We ran r2SCAN+rVV10 on the reaction Si-O + HF → Si-F + H-O of one molecule with one Si-O bond in organosilicate glass (SiCOH) with one methyl group to three Si (modelled as Si30C10O55H30) (at one 1.61 Å bond picked as typical, with the attacked Si bonded to 4 O, and the leaving O to 2 Si at an angle of 132° to the bond) (remark: this method missed its lab check on reaction energies; the glass is a bond-switching model) and found that its free energy of reaction (each gas at 1 bar, 25 °C) is 0.65 eV, its free energy of reaction (each gas at 1 bar, 400 °C) is 1.23 eV and its free energy of reaction (each gas at 1 bar, 900 °C) is 1.97 eV.